Calculated properties

Compound & Case & Theory & Remark & Result \\
\hline
amorphous InGaZnO4 & In atom (bonded to 6 O at 2.12 to 2.28 Å), defect-free, quenched sample 5 & r²SCAN with semicore states & such values missed their lab check, which had only other elements; a learned potential made the glass & ¹¹⁵In NQCC (C_Q) 163 MHz \\
amorphous In2O3 & In atom (bonded to 5 O at 2.06 to 2.34 Å), defect-free, quenched sample 4 & r²SCAN with semicore states & such values missed their lab check, which had only other elements; a learned potential made the glass & ¹¹⁵In NQCC (C_Q) -211 MHz \\
amorphous In-Ga-O with In:Ga = 2:1 & In atom (bonded to 5 O; to 6 O without the defect; 2.62 Å from the defect) at an O vacancy holding two H (charge +2; as one H on metal and a hydroxyl; the missing O was bonded to 3 In and 1 Ga; nearest metals In at 2.1 Å, Ga at 2.1 Å, In at 2.4 Å, In at 2.6 Å and In at 3.3 Å) & HSE06 on r²SCAN geometries & such values missed their lab check, which had only other elements; a learned potential made the glass & ¹¹⁵In NQCC (C_Q) -233 MHz \\
amorphous phase of In-Ga-Zn-O with 3:1:2 cation stoichiometry & In atom (neighbours O at 2.06, 2.12, 2.16 and 2.18 Å; H at 1.87 Å; nearest metal Zn at 3.08 Å; 1.87 Å from the defect) at an O vacancy holding one H (charge +1; as H on metal; the missing O was bonded to 3 In; nearest metals In at 2.1 Å, In at 2.2 Å, In at 2.6 Å, Zn at 3.3 Å and Zn at 3.5 Å) & LAK on r²SCAN geometries & such values missed their lab check, which had only other elements; a learned potential made the glass & ¹¹⁵In NQCC (C_Q) 97 MHz; ηQ 0.79 \\
amorphous phase of In-Ga-Zn-O with 4:1:1 cation stoichiometry & In atom (bonded to 6 O; 2.89 Å from the defect) at interstitial H (charge -1; as H on metal; nearest metals In at 1.8 Å, In at 2.0 Å, In at 2.9 Å, In at 3.0 Å and Ga at 3.0 Å) & HSE06 on r²SCAN geometries & such values missed their lab check, which had only other elements; a learned potential made the glass; usually not the lowest form at this charge & ¹¹⁵In NQCC (C_Q) -186 MHz \\
amorphous In-Ga-Zn oxide (In:Ga:Zn = 4:2:3) & In atom (bonded to 6 O at 2.12 to 2.22 Å), defect-free, quenched sample 6 & r²SCAN with semicore states & such values missed their lab check, which had only other elements; a learned potential made the glass & ¹¹⁵In NQCC (C_Q) 116 MHz \\
amorphous In-Ga-O with In:Ga = 1:1 & In atom (bonded to 6 O at 2.09 to 2.39 Å), defect-free, quenched sample 3 & HSE06 on r²SCAN geometries & such values missed their lab check, which had only other elements; a learned potential made the glass & ¹¹⁵In NQCC (C_Q) -163 MHz \\
amorphous phase of In-Ga-Zn-O with 5:1:3 cation stoichiometry & In atom (bonded to 6 O; 2.64 Å from the defect) at interstitial H (charge +1; as a hydroxyl; nearest metals Zn at 2.4 Å, In at 2.6 Å, Ga at 2.6 Å, In at 2.8 Å and In at 3.1 Å) & r2SCAN & such values missed their lab check, which had only other elements; a learned potential made the glass & ¹¹⁵In NQCC (C_Q) 174 MHz; ηQ 0.60 \\
amorphous phase of In-Ga-Zn-O with 3:1:1 cation stoichiometry & In atom (bonded to 6 O at 2.06 to 2.60 Å), defect-free, quenched sample 3 & HSE06 on r²SCAN geometries & such values missed their lab check, which had only other elements; a learned potential made the glass & ¹¹⁵In NQCC (C_Q) 234 MHz \\
amorphous phase of In-Ga-Zn-O with 2:1:1 cation stoichiometry & In atom (bonded to 5 O; to 4 O without the defect; 3.37 Å from the defect) at an O vacancy (charge +2; the missing O was bonded to 3 In and 1 Zn; nearest metals In at 2.4 Å, Zn at 2.5 Å, In at 2.6 Å, In at 2.6 Å and In at 3.4 Å) & HSE06 on r²SCAN geometries & such values missed their lab check, which had only other elements; a learned potential made the glass; the sign means little, as η is near 1 & ¹¹⁵In NQCC (C_Q) -331 MHz \\
amorphous phase of In-Ga-Zn-O with 1:3:2 cation stoichiometry & In atom (bonded to 5 O at 2.08 to 2.24 Å), defect-free, quenched sample 2 & r2SCAN & such values missed their lab check, which had only other elements; a learned potential made the glass & ¹¹⁵In NQCC (C_Q) 331 MHz; ηQ 0.45 \\
amorphous In-Ga-O with In:Ga = 3:1 & In atom (bonded to 5 O; 3.19 Å from the defect) at an O vacancy (charge +2; the missing O was bonded to 2 In and 1 Ga; nearest metals In at 2.4 Å, In at 2.5 Å, Ga at 3.0 Å, In at 3.2 Å and Ga at 3.4 Å) & LAK on r²SCAN geometries & such values missed their lab check, which had only other elements; a learned potential made the glass & ¹¹⁵In NQCC (C_Q) 230 MHz \\
amorphous phase of In-Ga-Zn-O with 10:1:1 cation stoichiometry & In atom (bonded to 5 O; 2.42 Å from the defect) at an O vacancy (charge +2; the missing O was bonded to 4 In; nearest metals In at 2.3 Å, In at 2.4 Å, In at 2.4 Å, In at 2.8 Å and In at 3.4 Å) & HSE06 on r²SCAN geometries & such values missed their lab check, which had only other elements; a learned potential made the glass & ¹¹⁵In NQCC (C_Q) 143 MHz \\
amorphous phase of In-Ga-Zn-O with 3:2:1 cation stoichiometry & In atom (bonded to 5 O; 3.75 Å from the defect) at an O vacancy (charge 0; the missing O was bonded to 3 In and 1 Ga; nearest metals In at 1.4 Å, Ga at 2.1 Å, In at 2.3 Å, In at 2.6 Å and Zn at 3.3 Å) & LAK on r²SCAN geometries & such values missed their lab check, which had only other elements; a learned potential made the glass; it may ionize in a larger cell & ¹¹⁵In NQCC (C_Q) -264 MHz \\